Calculated properties

Q: What does HSE06 on r²SCAN geometries give for a Zn atom (bonded to 4 O; 2.86 Å from the defect) at an O vacancy (charge +2; the missing O was bonded to 1 In, 1 Ga and 2 Zn; nearest metals Ga at 2.2 Å, In at 2.4 Å, Zn at 2.7 Å, Zn at 2.9 Å and Ga at 3.3 Å) in a-InGaZnO₄ (cooling rate 270 K/ps) (remark: such values missed their lab check; a learned potential made the glass)?
A: The quadrupole coupling C_Q of ⁶⁷Zn is 23.9 MHz.

Task: estimate the r²SCAN result for a Zn atom (bonded to 4 O; 3.85 Å from the defect) at interstitial H (charge -1; as H on metal; nearest metals Ga at 1.6 Å, In at 2.2 Å, Zn at 2.5 Å, In at 3.4 Å and Ga at 3.5 Å) in amorphous In-Ga-Zn oxide (In:Ga:Zn = 1:1:4) (remark: such values missed their lab check; a learned potential made the glass; usually not the lowest form at this charge; includes a lasting rearrangement of the glass; the sign means little, as η is near 1).
Answer: quadrupole coupling C_Q of ⁶⁷Zn -18.5 MHz and field-gradient asymmetry η 0.94

Q: What does r²SCAN with semicore states give for a Zn atom (bonded to 5 O at 1.95 to 2.44 Å) in non-crystalline In–Ga–Zn oxide with [In]:[Ga]:[Zn] = 1:1:2 (quenched sample no. 1, free of defects) (remark: such values missed their lab check; a learned potential made the glass)?
A: The quadrupole coupling C_Q of ⁶⁷Zn is -20.8 MHz.

Q: What does r²SCAN give for a Zn atom (bonded to 5 O; 3.48 Å from the defect) at an O vacancy holding one H (charge +1; as H on metal; the missing O was bonded to 4 In; nearest metals In at 2.0 Å, In at 2.3 Å, In at 2.6 Å, In at 2.7 Å and Ga at 3.4 Å) in amorphous In-Ga-Zn oxide (In:Ga:Zn = 10:1:1) (remark: such values missed their lab check; a learned potential made the glass)?
A: The quadrupole coupling C_Q of ⁶⁷Zn is 15.5 MHz and the field-gradient asymmetry η is 0.64.

Q: What does HSE06 on r²SCAN geometries give for a Zn atom (bonded to 4 O; 3.37 Å from the defect) at an O vacancy holding one H (charge +1; as H on metal; the missing O was bonded to 3 In and 1 Zn; nearest metals Zn at 1.9 Å, In at 2.2 Å, In at 2.6 Å, In at 2.7 Å and Zn at 2.7 Å) in amorphous In-Zn oxide (In:Zn = 1:1) (remark: such values missed their lab check; a learned potential made the glass)?
A: The quadrupole coupling C_Q of ⁶⁷Zn is -29.4 MHz.

Q: What does HSE06 on r²SCAN geometries give for a Zn atom (neighbours O at 1.94, 1.95 and 2.14 Å; H at 1.67 Å; nearest metal Ga at 3.02 Å; 1.67 Å from the defect) at an O vacancy holding one H (charge +1; as H on metal; the missing O was bonded to 1 In, 1 Ga and 2 Zn; nearest metals Ga at 1.8 Å, Zn at 1.9 Å, In at 2.4 Å, Zn at 2.6 Å and Ga at 3.6 Å) in non-crystalline In–Ga–Zn oxide with [In]:[Ga]:[Zn] = 1:3:2 (remark: such values missed their lab check; a learned potential made the glass)?
A: The quadrupole coupling C_Q of ⁶⁷Zn is -18.8 MHz and the field-gradient asymmetry η is 0.86.

Q: What does HSE06 on r²SCAN geometries give for a Zn atom (bonded to 4 O; 3.35 Å from the defect) at interstitial H (charge -1; as H on metal; nearest metals Zn at 1.6 Å, Zn at 1.8 Å, Zn at 1.8 Å, Zn at 2.5 Å and Zn at 3.3 Å) in amorphous In-Zn mixed oxide with a molar In-to-Zn ratio of 1:3 (remark: such values missed their lab check; a learned potential made the glass; usually not the lowest form at this charge)?
A: The quadrupole coupling C_Q of ⁶⁷Zn is -18.6 MHz.

Task: estimate the LAK on r²SCAN geometries result for a Zn atom (bonded to 4 O; 3.71 Å from the defect) at interstitial H (charge -1; as a hydroxyl; nearest metals Ga at 2.3 Å, Ga at 2.5 Å, Ga at 2.6 Å, Zn at 3.1 Å and Zn at 3.1 Å) in amorphous Ga-Zn mixed oxide with a molar Ga-to-Zn ratio of 1:2 (remark: such values missed their lab check; a learned potential made the glass; metals trap two of the electrons, and in HSE06 such forms are almost never as stable as charge +1).
Answer: quadrupole coupling C_Q of ⁶⁷Zn 15.9 MHz

Q: What does r²SCAN give for a Zn atom (bonded to 3 O and 1 H; to 4 O without the defect; 1.69 Å from the defect) at an O vacancy holding one H (charge -1; as H on metal; the missing O was bonded to 2 Ga and 1 Zn; nearest metals Ga at 1.3 Å, Ga at 2.0 Å, Zn at 2.1 Å, Ga at 3.1 Å and Ga at 3.3 Å) in amorphous Ga-Zn mixed oxide with a molar Ga-to-Zn ratio of 2:1 (remark: such values missed their lab check; a learned potential made the glass; metals trap two of the electrons, and in HSE06 such forms are almost never as stable as charge +1; the sign means little, as η is near 1)?
A: The quadrupole coupling C_Q of ⁶⁷Zn is -26.8 MHz and the field-gradient asymmetry η is 0.94.

Q: What does r²SCAN with semicore states give for a Zn atom (bonded to 4 O at 1.89 to 2.32 Å) in non-crystalline In–Ga–Zn oxide with [In]:[Ga]:[Zn] = 1:3:6 (quenched sample no. 2, free of defects) (remark: such values missed their lab check; a learned potential made the glass)?
A: The quadrupole coupling C_Q of ⁶⁷Zn is 35.9 MHz.

Task: estimate the LAK on r²SCAN geometries result for a Zn atom (bonded to 4 O; 3.44 Å from the defect) at an O vacancy holding one H (charge -1; as H on metal; the missing O was bonded to 4 Zn; nearest metals Zn at 1.4 Å, Zn at 1.6 Å, Zn at 1.8 Å, Zn at 2.2 Å and Zn at 3.6 Å) in amorphous Ga-Zn mixed oxide with a molar Ga-to-Zn ratio of 1:5 (remark: such values missed their lab check; a learned potential made the glass; metals trap two of the electrons, and in HSE06 such forms are almost never as stable as charge +1).
Answer: quadrupole coupling C_Q of ⁶⁷Zn -13.7 MHz

Task: estimate the r²SCAN with semicore states result for a Zn atom (bonded to 4 O at 1.90 to 2.07 Å) in non-crystalline In–Ga–Zn oxide with [In]:[Ga]:[Zn] = 3:2:1 (quenched sample no. 1, free of defects) (remark: such values missed their lab check; a learned potential made the glass).
Answer: quadrupole coupling C_Q of ⁶⁷Zn 19.9 MHz

Q: What does r²SCAN give for a Zn atom (bonded to 4 O; 3.82 Å from the defect) at an O vacancy holding one H (charge -1; as H on metal; the missing O was bonded to 2 In, 1 Ga and 1 Zn; nearest metals Zn at 1.9 Å, Ga at 2.0 Å, In at 2.1 Å, In at 2.4 Å and Ga at 3.4 Å) in non-crystalline In–Ga–Zn oxide with [In]:[Ga]:[Zn] = 3:1:2 (remark: such values missed their lab check; a learned potential made the glass; it may ionize in a larger cell; metals trap two of the electrons, and in HSE06 such forms are almost never as stable as charge +1)?
A: The quadrupole coupling C_Q of ⁶⁷Zn is -19.9 MHz and the field-gradient asymmetry η is 0.32.

Q: What does r²SCAN give for a Zn atom (bonded to 5 O; 3.48 Å from the defect) at an O vacancy holding one H (charge -1; as H on metal; the missing O was bonded to 1 In, 1 Ga and 1 Zn; nearest metals Zn at 1.9 Å, In at 2.2 Å, Ga at 2.4 Å, Ga at 3.0 Å and Ga at 3.4 Å) in non-crystalline In–Ga–Zn oxide with [In]:[Ga]:[Zn] = 2:1:1 (remark: such values missed their lab check; a learned potential made the glass; metals trap two of the electrons, and in HSE06 such forms are almost never as stable as charge +1; includes a lasting rearrangement of the glass)?
A: The quadrupole coupling C_Q of ⁶⁷Zn is -11.4 MHz and the field-gradient asymmetry η is 0.24.